Relaxed structures from a DFT study of GaMe3 adsorbed on hydroxylated monoclinic ZrO2(001), with 7.5 bridging OH per nm²

They can include metastable forms and reference structures, such as a clean host or a free molecule. Learned potentials proposed many of the starting structures, and made any amorphous part.

A slab (C3GaH25O72Zr32), relaxed in r2SCAN+rVV10 with the first 36 atoms held:
133
Lattice="10.2553 0 0 0 10.4642 0 0 0 33" pbc="T T F"
H 3.344 1.965 5.001
H 8.471 1.965 5.001
H 3.344 7.197 5
H 8.47 7.197 5.002
O 3.894 1.322 5.456
O 9.021 1.323 5.457
O 3.893 6.554 5.456
O 9.021 6.554 5.457
H 0.603 0.282 5.557
H 5.73 0.278 5.562
H 0.602 5.511 5.561
H 5.73 5.51 5.561
O 4.349 3.903 5.783
O 9.478 3.904 5.783
O 4.349 9.136 5.783
O 9.477 9.136 5.783
O 1.222 0.825 6.076
O 6.349 0.824 6.078
O 1.222 6.057 6.077
O 6.349 6.056 6.077
Zr 3.026 5.014 6.702
Zr 8.153 5.014 6.702
Zr 3.026 10.246 6.702
Zr 8.154 10.246 6.702
Zr 5.121 2.435 6.93
Zr 10.249 2.435 6.93
Zr 5.122 7.667 6.93
Zr 10.249 7.667 6.93
O 1.74 3.493 7.247
O 6.868 3.492 7.246
O 1.74 8.725 7.247
O 6.868 8.724 7.247
O 3.649 1.244 8.036
O 8.777 1.244 8.037
O 3.649 6.476 8.036
O 8.777 6.476 8.037
O 4.068 3.925 8.341
O 9.198 3.925 8.338
O 4.07 9.156 8.335
O 9.196 9.156 8.337
O 0.861 1.639 8.842
O 5.988 1.641 8.845
O 0.862 6.87 8.846
O 5.985 6.873 8.848
Zr 2.494 2.802 9.241
Zr 7.625 2.801 9.24
Zr 2.499 8.03 9.24
Zr 7.624 8.031 9.239
Zr 4.76 0.222 9.671
Zr 9.883 0.224 9.673
Zr 4.758 5.455 9.68
Zr 9.89 5.454 9.678
O 1.314 4.285 10
O 6.442 4.288 9.987
O 1.311 9.512 9.989
O 6.442 9.516 9.99
O 3.188 1.336 10.621
O 8.313 1.336 10.628
O 3.181 6.567 10.645
O 8.317 6.569 10.629
O 3.658 3.882 10.926
O 8.791 3.877 10.92
O 3.661 9.103 10.911
O 8.785 9.111 10.921
O 0.406 0.929 11.553
O 5.524 0.921 11.566
O 0.401 6.158 11.576
O 5.526 6.153 11.57
Zr 2.094 4.997 11.89
Zr 7.224 4.992 11.875
Zr 2.098 10.23 11.857
Zr 7.215 10.22 11.877
Zr 4.357 2.432 12.307
Zr 9.477 2.416 12.309
Zr 4.344 7.648 12.322
Zr 9.462 7.652 12.313
O 0.895 3.538 12.678
O 6.023 3.544 12.667
O 0.868 8.797 12.686
O 5.998 8.775 12.681
O 2.775 1.305 13.209
O 7.897 1.291 13.218
O 7.885 6.523 13.224
O 2.752 6.538 13.272
O 3.233 4.012 13.52
O 8.352 3.977 13.503
O 3.212 9.223 13.47
O 8.331 9.207 13.503
O 10.22 1.731 14.305
O 5.077 1.782 14.311
O 5.059 6.991 14.34
O 10.187 7.01 14.32
Zr 1.727 2.76 14.594
Zr 6.853 2.782 14.602
Zr 1.694 8.039 14.579
Zr 6.837 8.015 14.626
Zr 3.829 0.216 14.824
Zr 8.927 0.212 14.859
Zr 3.789 5.462 14.914
Zr 8.923 5.456 14.861
O 0.478 4.368 15.378
O 5.623 4.413 15.375
O 0.509 9.672 15.435
O 5.686 9.713 15.375
O 2.477 1.284 15.777
O 7.601 1.326 15.785
O 2.32 6.51 15.836
O 7.605 6.567 15.79
H 1.153 10.316 15.796
O 3.035 9.053 15.934
H 6.296 10.301 15.861
H 1.036 4.86 16.005
H 6.2 4.937 15.96
O 2.935 3.865 16.071
O 8.049 3.91 16.087
O 8.096 9.125 16.084
H 3.44 3.241 16.597
H 8.582 3.279 16.578
H 8.614 8.479 16.571
H 2.917 8.919 16.884
H 5.026 6.608 17.167
H 4.714 5.028 17.927
C 4.447 6.086 17.944
Ga 2.489 6.482 17.882
H 1.298 4.146 18.142
H 0.112 5.464 18.115
H 1.124 8.751 18.077
C 1.113 5.175 18.454
C 1.973 8.287 18.588
H 2.761 9.043 18.693
H 4.843 6.491 18.88
H 1.073 5.188 19.547
H 1.638 8.079 19.609

A slab (C3GaH25O72Zr32), relaxed in r2SCAN+rVV10 with the first 36 atoms held:
133
Lattice="10.2553 0 0 0 10.4642 0 0 0 33" pbc="T T F"
H 3.344 1.965 5.001
H 8.471 1.965 5.001
H 3.344 7.197 5
H 8.47 7.197 5.002
O 3.894 1.322 5.456
O 9.021 1.323 5.457
O 3.893 6.554 5.456
O 9.021 6.554 5.457
H 0.603 0.282 5.557
H 5.73 0.278 5.562
H 0.602 5.511 5.561
H 5.73 5.51 5.561
O 4.349 3.903 5.783
O 9.478 3.904 5.783
O 4.349 9.136 5.783
O 9.477 9.136 5.783
O 1.222 0.825 6.076
O 6.349 0.824 6.078
O 1.222 6.057 6.077
O 6.349 6.056 6.077
Zr 3.026 5.014 6.702
Zr 8.153 5.014 6.702
Zr 3.026 10.246 6.702
Zr 8.154 10.246 6.702
Zr 5.121 2.435 6.93
Zr 10.249 2.435 6.93
Zr 5.122 7.667 6.93
Zr 10.249 7.667 6.93
O 1.74 3.493 7.247
O 6.868 3.492 7.246
O 1.74 8.725 7.247
O 6.868 8.724 7.247
O 3.649 1.244 8.036
O 8.777 1.244 8.037
O 3.649 6.476 8.036
O 8.777 6.476 8.037
O 4.069 3.924 8.335
O 9.197 3.925 8.336
O 4.068 9.158 8.34
O 9.2 9.158 8.336
O 0.861 1.64 8.848
O 0.859 6.873 8.846
O 5.987 6.876 8.847
O 5.982 1.646 8.852
Zr 2.499 2.799 9.241
Zr 7.625 2.799 9.238
Zr 2.494 8.035 9.241
Zr 7.626 8.034 9.239
Zr 4.757 0.224 9.68
Zr 9.891 0.221 9.678
Zr 4.76 5.452 9.671
Zr 9.884 5.455 9.673
O 1.312 4.282 9.99
O 6.446 4.287 9.984
O 1.319 9.522 9.997
O 6.447 9.529 9.978
O 3.18 1.337 10.646
O 8.317 1.337 10.63
O 3.186 6.568 10.623
O 8.315 6.569 10.627
O 3.661 3.873 10.913
O 8.787 3.876 10.919
O 3.659 9.113 10.926
O 8.794 9.108 10.915
O 0.399 0.919 11.58
O 5.518 0.912 11.579
O 5.52 6.142 11.566
O 0.4 6.151 11.563
Zr 2.097 4.999 11.862
Zr 7.218 4.989 11.873
Zr 2.099 10.228 11.89
Zr 7.221 10.221 11.871
Zr 4.345 2.422 12.323
Zr 9.458 2.416 12.311
Zr 4.356 7.657 12.304
Zr 9.479 7.653 12.308
O 6.036 8.746 12.639
O 6.005 3.541 12.673
O 0.874 3.55 12.684
O 0.915 8.755 12.667
O 7.878 1.291 13.221
O 2.772 6.541 13.214
O 7.9 6.521 13.216
O 2.754 1.303 13.277
O 3.21 3.997 13.479
O 8.334 3.976 13.5
O 3.253 9.243 13.526
O 8.351 9.208 13.489
O 5.044 1.794 14.34
O 10.179 1.774 14.323
O 5.068 7.01 14.312
O 10.204 6.991 14.317
Zr 1.686 2.801 14.578
Zr 6.835 2.794 14.624
Zr 1.728 7.991 14.6
Zr 6.85 8.005 14.591
Zr 3.812 5.452 14.838
Zr 3.813 0.228 14.9
Zr 8.909 0.217 14.854
Zr 8.93 5.447 14.856
O 5.688 9.706 15.278
O 0.511 4.441 15.419
O 5.678 4.484 15.38
O 0.484 9.643 15.364
H 1.158 5.113 15.741
H 1.112 10.321 15.704
O 2.273 1.222 15.836
O 7.591 1.335 15.788
H 6.292 5.085 15.846
O 2.391 6.455 15.762
O 7.593 6.549 15.781
H 6.257 10.262 15.843
O 3.039 3.781 15.938
O 3.01 9.05 16.005
O 8.097 3.894 16.081
O 8.066 9.123 16.074
H 8.619 3.243 16.556
H 8.596 8.484 16.556
H 2.893 3.694 16.888
H 2.782 9.057 16.941
H 5.093 1.567 17.035
H 4.933 10.389 17.713
C 4.575 0.956 17.785
Ga 2.588 1.188 17.855
H 1.038 3.311 18.014
H 0.62 9.912 17.995
C 1.886 2.91 18.577
C 1.531 10.116 18.562
H 4.955 1.334 18.739
H 2.615 3.717 18.708
H 2.074 9.169 18.669
H 1.514 2.688 19.58
H 1.219 10.387 19.575

A slab (C3GaH25O72Zr32), relaxed in r2SCAN+rVV10 with the first 36 atoms held:
133
Lattice="10.2553 0 0 0 10.4642 0 0 0 33" pbc="T T F"
H 3.344 1.965 5.001
H 8.471 1.965 5.001
H 3.344 7.197 5
H 8.47 7.197 5.002
O 3.894 1.322 5.456
O 9.021 1.323 5.457
O 3.893 6.554 5.456
O 9.021 6.554 5.457
H 0.603 0.282 5.557
H 5.73 0.278 5.562
H 0.602 5.511 5.561
H 5.73 5.51 5.561
O 4.349 3.903 5.783
O 9.478 3.904 5.783
O 4.349 9.136 5.783
O 9.477 9.136 5.783
O 1.222 0.825 6.076
O 6.349 0.824 6.078
O 1.222 6.057 6.077
O 6.349 6.056 6.077
Zr 3.026 5.014 6.702
Zr 8.153 5.014 6.702
Zr 3.026 10.246 6.702
Zr 8.154 10.246 6.702
Zr 5.121 2.435 6.93
Zr 10.249 2.435 6.93
Zr 5.122 7.667 6.93
Zr 10.249 7.667 6.93
O 1.74 3.493 7.247
O 6.868 3.492 7.246
O 1.74 8.725 7.247
O 6.868 8.724 7.247
O 3.649 1.244 8.036
O 8.777 1.244 8.037
O 3.649 6.476 8.036
O 8.777 6.476 8.037
O 4.068 3.925 8.341
O 9.198 3.925 8.338
O 4.07 9.156 8.335
O 9.196 9.156 8.337
O 0.86 1.639 8.843
O 5.988 1.641 8.845
O 0.862 6.871 8.847
O 5.985 6.873 8.848
Zr 2.494 2.802 9.241
Zr 7.625 2.801 9.24
Zr 2.499 8.031 9.24
Zr 7.624 8.031 9.239
Zr 4.76 0.221 9.671
Zr 9.883 0.223 9.673
Zr 4.758 5.455 9.68
Zr 9.89 5.454 9.678
O 1.316 4.287 9.999
O 6.443 4.288 9.987
O 1.312 9.512 9.989
O 6.442 9.516 9.991
O 3.188 1.336 10.622
O 8.314 1.336 10.628
O 3.181 6.567 10.645
O 8.317 6.57 10.63
O 3.659 3.881 10.926
O 8.791 3.877 10.92
O 3.661 9.103 10.911
O 8.785 9.111 10.921
O 0.405 0.926 11.555
O 5.524 0.921 11.567
O 0.4 6.156 11.577
O 5.526 6.153 11.57
Zr 2.095 4.997 11.89
Zr 7.224 4.992 11.874
Zr 2.098 10.23 11.858
Zr 7.215 10.22 11.877
Zr 4.358 2.431 12.307
Zr 9.478 2.417 12.309
Zr 4.344 7.649 12.322
Zr 9.462 7.652 12.313
O 0.9 3.532 12.674
O 6.023 3.543 12.666
O 0.869 8.794 12.686
O 5.998 8.776 12.682
O 2.776 1.305 13.21
O 7.898 1.291 13.219
O 7.884 6.523 13.224
O 2.753 6.538 13.273
O 3.235 4.014 13.52
O 8.353 3.977 13.502
O 3.212 9.223 13.471
O 8.331 9.207 13.503
O 10.219 1.736 14.309
O 5.077 1.781 14.312
O 5.059 6.992 14.341
O 10.184 7.011 14.322
Zr 1.728 2.761 14.595
Zr 6.855 2.781 14.602
Zr 1.694 8.037 14.58
Zr 6.838 8.016 14.627
Zr 3.829 0.215 14.825
Zr 8.928 0.213 14.859
Zr 3.794 5.461 14.913
Zr 8.922 5.456 14.861
O 0.485 4.38 15.367
O 5.629 4.415 15.373
O 0.51 9.673 15.433
O 5.686 9.713 15.378
O 2.475 1.281 15.778
O 7.601 1.325 15.786
O 2.315 6.502 15.837
O 7.603 6.568 15.791
H 1.155 10.316 15.797
H 1.057 4.911 15.949
O 3.037 9.047 15.933
H 6.297 10.302 15.861
H 6.205 4.94 15.956
O 2.943 3.862 16.067
O 8.054 3.908 16.085
O 8.097 9.126 16.084
H 3.439 3.243 16.607
H 8.586 3.281 16.583
H 8.618 8.482 16.57
H 2.923 8.908 16.884
H 5.031 6.627 17.167
H 4.737 5.038 17.914
C 4.457 6.093 17.939
Ga 2.495 6.472 17.884
H 1.316 4.131 18.126
H 0.127 5.447 18.14
H 1.113 8.729 18.086
C 1.134 5.153 18.459
C 1.972 8.275 18.59
H 2.754 9.038 18.685
H 4.848 6.496 18.878
H 1.112 5.147 19.553
H 1.649 8.07 19.616

A slab (C3GaH25O72Zr32), relaxed in r2SCAN+rVV10 with the first 36 atoms held:
133
Lattice="10.2553 0 0 0 10.4642 0 0 0 33" pbc="T T F"
H 3.344 1.965 5.001
H 8.471 1.965 5.001
H 3.344 7.197 5
H 8.47 7.197 5.002
O 3.894 1.322 5.456
O 9.021 1.323 5.457
O 3.893 6.554 5.456
O 9.021 6.554 5.457
H 0.603 0.282 5.557
H 5.73 0.278 5.562
H 0.602 5.511 5.561
H 5.73 5.51 5.561
O 4.349 3.903 5.783
O 9.478 3.904 5.783
O 4.349 9.136 5.783
O 9.477 9.136 5.783
O 1.222 0.825 6.076
O 6.349 0.824 6.078
O 1.222 6.057 6.077
O 6.349 6.056 6.077
Zr 3.026 5.014 6.702
Zr 8.153 5.014 6.702
Zr 3.026 10.246 6.702
Zr 8.154 10.246 6.702
Zr 5.121 2.435 6.93
Zr 10.249 2.435 6.93
Zr 5.122 7.667 6.93
Zr 10.249 7.667 6.93
O 1.74 3.493 7.247
O 6.868 3.492 7.246
O 1.74 8.725 7.247
O 6.868 8.724 7.247
O 3.649 1.244 8.036
O 8.777 1.244 8.037
O 3.649 6.476 8.036
O 8.777 6.476 8.037
O 4.071 3.926 8.337
O 9.197 3.925 8.338
O 4.069 9.156 8.337
O 9.197 9.157 8.337
O 0.859 1.641 8.849
O 5.988 1.641 8.846
O 0.859 6.874 8.848
O 5.986 6.873 8.849
Zr 2.498 2.801 9.239
Zr 7.623 2.802 9.241
Zr 2.497 8.031 9.241
Zr 7.625 8.031 9.24
Zr 4.76 0.22 9.672
Zr 9.885 0.223 9.675
Zr 4.758 5.455 9.679
Zr 9.886 5.454 9.676
O 1.317 4.289 9.989
O 6.442 4.29 9.991
O 1.314 9.516 9.992
O 6.442 9.513 9.992
O 3.187 1.333 10.623
O 8.315 1.337 10.627
O 3.182 6.569 10.64
O 8.314 6.569 10.63
O 3.66 3.875 10.913
O 8.788 3.88 10.92
O 3.662 9.108 10.918
O 8.79 9.106 10.92
O 0.394 0.914 11.574
O 5.529 0.919 11.561
O 0.396 6.149 11.574
O 5.52 6.154 11.581
Zr 2.094 4.995 11.872
Zr 7.222 4.994 11.88
Zr 2.093 10.226 11.871
Zr 7.221 10.222 11.874
Zr 4.358 2.42 12.302
Zr 9.472 2.424 12.312
Zr 4.346 7.663 12.323
Zr 9.469 7.651 12.313
O 0.899 3.534 12.664
O 6.019 3.539 12.669
O 0.892 8.757 12.68
O 6.001 8.788 12.69
O 2.776 1.305 13.212
O 7.889 1.295 13.22
O 7.895 6.53 13.229
O 2.758 6.532 13.261
O 3.239 3.992 13.485
O 8.346 3.986 13.503
O 3.206 9.23 13.491
O 8.339 9.212 13.495
O 5.072 1.769 14.324
O 10.187 1.784 14.317
O 5.054 7.023 14.341
O 10.207 6.99 14.341
Zr 1.723 2.759 14.588
Zr 6.846 2.78 14.616
Zr 1.707 8.022 14.603
Zr 6.844 8.023 14.629
Zr 8.929 0.221 14.849
Zr 3.836 5.426 14.838
Zr 3.806 0.22 14.859
Zr 8.924 5.449 14.87
O 5.688 4.491 15.35
O 0.538 9.711 15.328
O 0.5 4.408 15.4
O 5.652 9.683 15.429
H 1.17 10.359 15.722
O 2.378 1.238 15.753
O 7.593 1.319 15.787
H 1.139 5.057 15.758
H 6.303 5.117 15.79
O 7.549 6.532 15.782
O 2.42 6.461 15.853
H 6.272 10.271 15.903
O 3.041 3.81 15.961
O 2.984 9.063 16.006
O 8.093 3.887 16.082
O 8.121 9.113 16.062
H 8.629 3.247 16.557
H 8.637 8.526 16.625
H 3.405 8.573 16.721
H 2.853 3.798 16.907
H 9.859 6.927 17.436
H 0.427 8.51 17.464
H 4.667 7.265 17.806
Ga 2.13 6.564 17.907
C 0.388 7.52 17.924
H 1.214 4.089 18.122
C 3.824 7.447 18.484
C 1.95 4.716 18.631
H 2.889 4.161 18.74
H 3.757 8.527 18.651
H 0.065 7.651 18.96
H 4.115 7.007 19.441
H 1.577 4.849 19.652
